Simulation summary

formula  symmetry  system  theory  mean atomic volume of the crystalline phase from first-principles MD at 1000 K [Å^3/atom]
GaSiO3  No. 162  temperature: 1000, phases: crystal  r²SCAN+rVV10  11.55